When CsRbSn₂Br₆ in R32 is calculated with r2SCAN+D3(BJ)-ATM (remark: doubtful: the cell and its end members may not have kept one structure), the ΔE_mix vs. R3̄c CsSnBr₃ and R3̄c RbSnBr₃ is 1.681 meV per atom.